When the reaction Ru(tmm)(CO)3 → Ru(tmm)(CO)3* (between the inhibitors; Ru(tmm)(CO)3 = tricarbonyl(trimethylenemethane)ruthenium) at a full inhibitor layer of 1,2,4-triazole (bound by triazole → C2H3N3*; 3.8 per nm²), less one molecule per cell, on bare Ru(0001) slab (1.57 nm² surface unit cell) is calculated with r2SCAN+rVV10 (remark: not checked against measurements; the inhibitors move aside, over an unknown barrier), the ΔE, separated reactants → adsorbed products is -2.92 eV.